lithium metavanadate (LiVO3) [No. 161] / r2SCAN+rVV10 / magnetization M: 0.0 μB per atom